Within r²SCAN+rVV10, C4H12N14O2 (P21/c) is found to have a ΔEf of -0.13 eV per atom. NiRh₃ (Pmmm) was studied in r²SCAN, where its color coordinate L* equals 91, its a* equals 0.00, its CIELAB yellow-blue coordinate b* equals 3 and its chroma (C*ab) equals 3.